Computed values

Rh2AgGe (space group #123); r²SCAN; electronic density of states near the Fermi level (within about 0.2 eV): 0.627 states/eV per atom; average electron speed at the Fermi level: 2.972 10⁵ m/s
LaBi4AgS8 (space group #160); LAK; computed Eg: 1.94 eV
Mg2Si3GeO10 (space group #2); PBEsol+D3 (remark: doubtful: it includes the strain energy of another functional's geometry); E_form: -2.65 eV per atom
Pd2Cd3 (space group #164); HSE03; electronic density of states near the Fermi level (within about 0.2 eV): 0.301 states/eV per atom
In4Al2AsPSb4 (space group C2); r²SCAN; hole effective mass (harmonic mean over directions): 0.095 mₑ; highest phonon frequency at q = 0 for the cell used in the calculation: 341.0 cm⁻¹; energy relative to the composition-weighted average of In2AlPSb2 and In2AlAsSb2 in their Imm2 forms: -0.614 meV atom⁻¹
BaCaZn2Ga2 (space group #164); OFR2; atomic volume: 23.4 Å³ per atom
SrTaN2 (space group R-3m), on the lattice of CaTaN2; BEEF-vdW; electronic density of states near the Fermi level (within about 0.2 eV): 0.342 states/eV per atom; average electron speed at the Fermi level: 5.700 10⁵ m/s
In2GaN3 (space group #156); r²SCAN; crystallographic density Dx: 6.663 g/cm3; mean NN distance: 2.047 Å; a-axis lattice constant: 3.415 Å; c-axis lattice parameter: 8.422 Å; ⟨dNN⟩ (N site, 4-fold coordination): 2.098 Å